DFT results

HSE06 predicts that Sr2FeNbO6 (space group P4/mmm) has a calculated E_g of 3.1 eV. Experimentally, Sr2FeNbO6 (cubic double perovskite, Fm-3m) has a band gap of 2.06 eV. r²SCAN+rVV10 shifted to the HSE06 gap predicts that PaTlLiSe3 (space group P21/m, No. 11) has a real part of the refractive index at 589 nm with the electric field 19° off the a axis of 2.44, a principal refractive index at 589 nm (19° from b) of 2.59 and a n (λ = 589 nm, E at 38° to c) of 2.60. r²SCAN+rVV10 shifted to the HSE06 gap gives La2Te3 (space group Pnma) a calculated onset–gap separation (E_onset − E_gap) of 0.71 eV, a direct absorption onset at α = 10 μm⁻¹ of 1.78 eV, an α at 589 nm (direct transitions only) of 11 per μm and a maximum theoretical PV efficiency for a 0.5-micrometer-thick absorber (direct absorption only) of 10.3 %. r2SCAN predicts that PtRu2 (space group P-3m1, No. 164) has an electron occupation of the 4d subshell per ruthenium atom of 7.1, a ruthenium 4d band centre (filled states only, Fermi level at zero) of -3.18 eV, an electron occupation of the 5d subshell per platinum atom of 8.9 and a platinum 5d band centre (filled states only, Fermi level at zero) of -3.98 eV. r²SCAN+U predicts that PuUCsO6 (space group Imma, No. 74) has a magnitude of the Pu spin magnetic moment with spin-orbit coupling of 2.57 Bohr magnetons and a total spin moment M_spin with spin–orbit coupling (SOC) of 2.84 μB per formula unit. r2SCAN predicts that PtRh3Zr4 (space group Pm, No. 6) has a shear modulus G of 40.6 GPa, an E-modulus of 113 GPa, a Poisson ratio of 0.38, a density of 9.83 g/cm3, an incompressibility K of 156 GPa and an elastic anisotropy index Aᵁ of 1.1. r2SCAN predicts that Al9Ir8Ti13 (space group R3m, No. 160) has a NN Ir–Al separation of 2.50 Å and a NN Ti–Ir separation of 2.54 Å. HSE06 predicts that MgCu2Ge (space group Cmcm) has a calculated E_g of 0.0 eV. r²SCAN+rVV10 predicts that Cu2BaCs2Cl6 (space group C2/m, No. 12) has an average volume per atom of 32 Å³ per atom. r²SCAN+rVV10 predicts that CuK5Sb2 (space group R-3m, No. 166) has an effective mass of electrons in the (001) plane of 0.24 m0 and a conduction-band effective mass along c of 0.22 m0. r²SCAN+rVV10 predicts that GaInZnTe2Se2 (space group C2, No. 5) has an elastic constant C11 of 78.7 GPa, an elastic constant C12 of 30.2 GPa, an elastic constant C13 of 13.3 GPa, an elastic constant C22 of 52.6 GPa, an elastic constant C23 of 31.2 GPa and an elastic constant C33 of 61.8 GPa. r²SCAN+rVV10 shifted to the HSE06 gap gives TiNa2Sb2Se6 (space group C2/m, No. 12) a refractive index in the long-wavelength limit of 3.97, an ε_inf of 15.7, a refractive index n (λ = 589 nm) of 2.22, a birefringence in the long-wavelength limit of 1.702, a birefringence (λ = 589 nm) of 1.385 and a direct absorption onset at α = 1 μm⁻¹ of 0.93 eV. r²SCAN shifted to the HSE06 gap predicts that Sc6Ba5O14 (space group Cmc21, No. 36) has a refractive index along the a axis at 589 nm of 1.87, a refractive index n_b at 589 nm of 1.85 and a refractive index n in the crystallographic c direction at λ = 589 nm of 1.87. r²SCAN+rVV10 shifted to the HSE06 gap predicts that IrRbSe2 (space group P-3m1, No. 164) has a calculated onset–gap separation (E_onset − E_gap) of 0.21 eV, a direct absorption onset at α = 10 μm⁻¹ of 2.60 eV, an α at 589 nm (direct transitions only) of 0.00 per μm and a maximum theoretical PV efficiency for a 0.5-micrometer-thick absorber (direct absorption only) of 15.9 %. r2SCAN gives GaPd4Y2Ge3 (space group P-4m2, No. 115) an Y-4d N(E_F) per eV per Y atom of 0.75, a Pd-4d N(E_F) per eV per Pd atom of 0.30, a Ga-4s N(E_F) per eV per Ga atom of 0.040, a Ga-4p N(E_F) per eV per Ga atom of 0.36, a Ge-4s N(E_F) per eV per Ge atom of 0.030 and a Ge-4p N(E_F) per eV per Ge atom of 0.46. r²SCAN+rVV10 gives Y4C2Te (space group R-3m, No. 166) an ε_2^inter(3 eV) of 7.1 and an ε_2^inter(5 eV) of 7.1.